DFT results

Calculations on Zn on the Al site (ZnAl) (site 1 of 3) in CuAl5 in P4/mmm, No. 123 (1 of 20 replaced) with PBEsol yield a substitution energy of 0.01 eV.

With r²SCAN, we obtain for Al substituting for Ga (site 6 of 6) in Ga6NP2As3 in Pm (1 in 12) a substitution energy of -0.36 eV.

Calculations on Ir on the Co site (IrCo) (8-fold site) in FeCo4Ga3 in R-3m, No. 166 (1 of 16 replaced) with PBEsol yield a substitution energy of 0.06 eV.

With MS0, we obtain for Mg on the Ca site (MgCa) in Ca2SnO4 in Pbam, No. 55 (1 of 8 replaced) (remark: doubtful: it includes the strain energy of another functional's geometry) a substitution energy of 1.29 eV.

With r2SCAN+rVV10, we obtain for N on the O site (NO) (5-fold site) in CsIO3 in Pmn21, No. 31 (1 of 18 replaced) (remark: doubtful: it includes the strain energy of another functional's geometry) a substitution energy of 4.85 eV.

With HSE06, we obtain for Sb on the Se site (SbSe) in ordered Mg0.25Zn0.75Se in P-43m, No. 215 (1 of 16 replaced) (remark: doubtful: it includes the strain energy of another functional's geometry) a substitution energy of 3.28 eV.

Calculations on Br on the F site (BrF) in LiWF6 in Fm-3m, No. 225 (1 of 24 replaced) with PBEsol (remark: doubtful: the cells may differ in a second way, such as a distortion that only some of them made, so their differences needn't come from the stated change) yield a substitution energy of 2.76 eV.

Calculations on Sb on the Fe site (SbFe) in FeB in Cmcm, No. 63 (1 of 12 replaced) with PET-OMat-S (machine-learned potential) yield a substitution energy of 5.59 eV.

Calculations on O on the S site (OS) in rock-salt ScS (1 of 16 replaced) with SOGGA yield a substitution energy of -1.02 eV.

With PBEsol, we obtain for vanadium on the Hf site in Ti2Hf2MoC5 in R-3m, No. 166 (1 of 8 replaced) a substitution energy of 1.36 eV.

Calculations on Y on the Ti site (YTi) in B11 TiAg (1 of 16 replaced) with HSE06 (remark: doubtful: it includes the strain energy of another functional's geometry) yield a substitution energy of 0.86 eV.

Calculations on Zr on the Sc site (ZrSc) in Sc2NO in R-3m, No. 166 (1 of 26 replaced) with r2SCAN+SOC yield a substitution energy of 0.99 eV.

Calculations on Bi on the Se site (BiSe) (site 2 of 4) in TaMo4S6Se4 in Cm, No. 8 (1 of 8 replaced) with r²SCAN (remark: doubtful: it includes the strain energy of another functional's geometry) yield a substitution energy of 2.14 eV.

With HSE06, we obtain for substitutional Sb (SbNb) in bcc Nb (1 of 54 replaced) (remark: doubtful) a substitution energy of -1.41 eV.

With HSE06, we obtain for As substituting for Ge (site 1 of 3) in Si8C5Ge3 in Cm (1 in 6) a substitution energy of -0.07 eV.

Calculations on Al substituting for Si (site 4 of 9) in Ge5Si9C2 in Pm (1 in 18) with PBEsol yield a substitution energy of 0.81 eV.